First-principles data

Calculations on HfWRuC (space group #187) with DFT (PBEsol) yield a lowest q = 0 optical phonon frequency ν_opt (minus sign if imaginary) of 47.62 cm-1. Calculations on Mg2FeBr6 (space group #225) with DFT (PBEsol) yield an electronic DOS in a window of about ±0.2 eV centered on the Fermi energy of 0.500 states/eV per atom, a spin polarisation in the vicinity of the Fermi level of -78.79 % and a largest single-site spin moment (m_max) of 0.562 Bohr magnetons. With DFT (r2SCAN), we obtain for titanium dichloride (TiCl2) (space group #225) a largest single-site spin moment (m_max) of 1.676 Bohr magnetons. Calculations on half-Heusler HfNiSi with DFT (PBE) yield a mean atomic volume of 16 Å³ per atom. Calculations on magnesium aluminate spinel (space group #227) (-3% strain along [001], no Poisson relaxation) with LAK yield a conduction-band effective mass of 0.40 m_e. With vdW-DF, we obtain for monoclinic lanthanum niobate (remark: doubtful: it includes the strain energy of another functional's geometry) a formation energy per atom of -3.4 eV/atom. In experiments on ZnS (F-43m), the hole mass is 0.59 m_e (zincblende, 300 K). Calculations on zincblende zinc sulfide with LAK yield a m_h* (harmonic average over directions) of 0.441 m_e. With Tersoff (force field), we obtain for ordered Ge0.75Si0.25 (space group #115) (+3% isotropic strain within the (001) plane) a strain energy per atom of 17.88 meV atom⁻¹ and an average in-plane stress (σ_xx + σ_yy)/2 (tensile > 0) of 4.185 GPa.